Task: estimate the DFT (r2SCAN) result for an O atom (bonded to 1 In, 1 Ga and 2 Zn; 2.82 Å from the defect) at an O vacancy holding two H (charge +2; as one H on metal and a hydroxyl; the missing O was bonded to 2 In and 2 Zn; nearest metals Zn at 1.7 Å, Zn at 1.9 Å, In at 2.9 Å, In at 3.4 Å and Ga at 3.5 Å) in amorphous InGaZnO4 (cooled at 270 K/ps) (remark: such values missed their lab check; a learned potential made the glass; includes a lasting rearrangement of the glass).
Answer: electric quadrupole coupling constant C_Q of the O-17 nucleus 1.24 MHz and η (EFG) 0.42